Compound; System; Functional; Remark; Isotropic ³¹P hyperfine coupling a [MHz]; Axial ³¹P hyperfine coupling b (A∥ = a + 2b) [MHz]
GaP (gallium monophosphide); Te_P-V_Ga, charge -1, spin 1/2, about Cs symmetry, nucleus: P with 3 Ga at 2.31 to 2.33 Å, 3.73 Å from the atom with the most spin, mean of 2 alike; HSE06 hybrid DFT; the isotropic part lacks core polarization; 60.6; 10.6
InP (indium monophosphide); Si_In-V_In, charge -1, spin 1/2, about C1 symmetry, nucleus: P with 3 In at 2.51 to 2.53 Å, 3.95 Å from the atom with the most spin; PBEsol on HSE06 geometries; "the isotropic part lacks core polarization; in a test radical the isotropic part was over 25% off the all-electron value"; 77.7; 14.9